AlAg₄Y₅ (P4/mmm, tetragonal) by DFT-r2SCAN → aluminum electric field gradient (V_zz) -1.05 ×10²¹ V/m², electric field gradient asymmetry η at the aluminum nucleus 0.00, Al NQCC (absolute value) 3.71 MHz, highest zero-field quadrupole resonance frequency of the Al nuclei 1.11 MHz
Co₂CaSiC (Cmcm, orthorhombic) by DFT-r2SCAN → average atomic basin volume of calcium from Bader analysis 11.4 Å^3, average atomic basin volume of cobalt from Bader analysis 12.8 Å^3, average atomic basin volume of silicon from Bader analysis 15.1 Å^3, average atomic basin volume of carbon from Bader analysis 12.5 Å^3